Computed values

We ran r²SCAN on a Zn atom (bonded to 4 O; to 5 O without the defect; 2.18 Å from the defect) at an O vacancy (charge 0; the missing O was bonded to 1 In, 1 Ga and 2 Zn; nearest metals In at 1.9 Å, Zn at 2.0 Å, Zn at 2.2 Å, Ga at 2.3 Å and Zn at 3.6 Å) in reduced-density amorphous InGaZnO$_4$ (ρ = 5.53 g cm⁻³) (remark: such values missed their lab check; a learned potential made the glass; the sign means little, as η is near 1) and found that its quadrupole coupling C_Q of ⁶⁷Zn is -14.5 MHz and its field-gradient asymmetry η is 0.92. When a Zn atom (with a share of the trapped electrons; neighbours O at 1.92 and 2.03 Å; H at 2.01 Å; nearest metal Zn at 2.44 Å; 2.01 Å from the defect) at an O vacancy holding one H (charge -1; as H on metal; the missing O was bonded to 4 Zn; nearest metals Zn at 1.8 Å, Zn at 1.9 Å, Zn at 2.1 Å, Zn at 2.7 Å and Zn at 3.1 Å) in amorphous In-Zn oxide (In:Zn = 1:5) is calculated with r²SCAN (remark: such values missed their lab check; a learned potential made the glass; it may ionize in a larger cell; metals trap two of the electrons, and in HSE06 such forms are almost never as stable as charge +1), the quadrupole coupling C_Q of ⁶⁷Zn is 26.3 MHz and the field-gradient asymmetry η is 0.70. When a Zn atom (bonded to 4 O; 3.38 Å from the defect) at an O vacancy (charge 0; the missing O was bonded to 2 In and 1 Zn; nearest metals Zn at 1.6 Å, In at 1.9 Å, In at 2.3 Å, Zn at 2.7 Å and Zn at 3.1 Å) in a-In-Zn-O (cation ratio In:Zn = 1:3) is calculated with LAK on r2SCAN geometries (remark: such values missed their lab check; a learned potential made the glass; it may ionize in a larger cell), the quadrupole coupling C_Q of ⁶⁷Zn is 46.8 MHz. When a Zn atom (bonded to 4 O at 1.93 to 1.97 Å) in amorphous Ga-Zn oxide (Ga:Zn = 1:5) (defect-free, quenched sample 2) is calculated with r²SCAN (remark: such values missed their lab check; a learned potential made the glass), the quadrupole coupling C_Q of ⁶⁷Zn is -6.6 MHz and the field-gradient asymmetry η is 0.31. We ran LAK on r2SCAN geometries on a Zn atom (bonded to 4 O; 2.59 Å from the defect) at interstitial H (charge -1; as a hydroxyl; nearest metals In at 2.4 Å, Zn at 2.5 Å, In at 2.6 Å, Zn at 2.6 Å and Ga at 3.5 Å) in amorphous In-Ga-Zn oxide (In:Ga:Zn = 1:1:4) (remark: such values missed their lab check; a learned potential made the glass; it may ionize in a larger cell; metals trap two of the electrons, and in HSE06 such forms are almost never as stable as charge +1) and found that its quadrupole coupling C_Q of ⁶⁷Zn is -28.7 MHz. When a Zn atom (bonded to 5 O at 2.03 to 2.16 Å) in a-Ga-Zn-O (cation ratio Ga:Zn = 5:1) (sample 1, generated by quenching, no defect introduced) is calculated with r2SCAN with semicore states (remark: such values missed their lab check; a learned potential made the glass), the quadrupole coupling C_Q of ⁶⁷Zn is 9.8 MHz. We ran LAK on r2SCAN geometries on a Zn atom (bonded to 4 O; 3.92 Å from the defect) at interstitial H (charge -1; as a hydroxyl; nearest metals Ga at 2.3 Å, Zn at 2.5 Å, In at 2.7 Å, In at 2.8 Å and Zn at 2.8 Å) in amorphous oxide with a metal composition of In:Ga:Zn = 2:1:1 (remark: such values missed their lab check; a learned potential made the glass; it may ionize in a larger cell; metals trap two of the electrons, and in HSE06 such forms are almost never as stable as charge +1; includes a lasting rearrangement of the glass) and found that its quadrupole coupling C_Q of ⁶⁷Zn is -12.6 MHz.